compound  case  functional  remark  result
gaseous SeCl(OMe)  name: chloro(methoxo)selenium  G0W0@ωB97X-D3(BJ)//ωB97X-D3(BJ)  -  binding energy of occupied level 7 (counted from the highest, with levels of like energy grouped) 15.9 eV; binding energy of occupied level 8 (counted from the highest, with levels of like energy grouped) 16.3 eV; binding energy of occupied level 9 (counted from the highest, with levels of like energy grouped) 16.5 eV
F-terminated diamond(100)-(2×1) with one F per dimer atom  etch step (*C)2CF2 + H(g) → (*C)CHF2 + *C• (H• breaking the C-C back bond; once the site has reacted with 1 F2), A = 1.01 nm² per surface cell  rev-vdW-DF2//r2SCAN+rVV10  not checked against measurements  adsorption energy before reaction (negative if bound) -0.05 eV; reaction energy (from the separated reactants to the product) -2.05 eV; reaction energy (from the separated reactants to the product, at the best site found) -2.70 eV
missing O atom with added F near the SiO2/Si(001) interface (model 3)  0.4 Å from interface 1 on the amorphous SiO2 side  HSE06  one site in one model; the passivant doesn't stay bonded at the defect; its rebonding leaves an atom further out short of a bond; its depth differs with its charge; this method missed its lab check  transition level above valence band of Si (+1/0) 0.45 eV; transition level above valence band of Si (0/-1) 1.09 eV
Si0.5Ge0.5(100)-(2×1), with one H on each dimer atom  etch step (*Si)Ge(OH)3 + H2O(g) + H2O(g) → *SiH + Ge(OH)4(g) + H2O(g) (H2O breaking the last Ge-Si back bond, with a second H2O as the proton's relay; once the site has reacted with 2 H2O), at the Ge that starts bonded to O at 1.78, O at 1.79, O at 1.80 and Si at 2.40 Å, whose 2.40 Å bond breaks, 1.22 nm² cell  RPBE//r2SCAN+rVV10  not checked against measurements; may include the relief of strain in an etched pit; one random arrangement of the alloy  reaction energy (from the separated reactants to the separated products) -0.66 eV; reaction energy (from the separated reactants to the adsorbed products, before desorption) -0.43 eV; desorption energy of both gaseous products -0.23 eV